compound	space group	functional	remark	density of states within about 0.4 eV of the Fermi energy [states/eV per atom]
In5AlP5Bi	P3m1	HSE	-	0.085
Sn2P3O10	Cm	vdW-DF-C09	doubtful: the average over energy may be far from the value at the Fermi level itself, and can even change the other way	0.230